Simulation summary

Nb₁₁Cu [Immm] by r2SCAN+rVV10 -> volume 17 Å^3/atom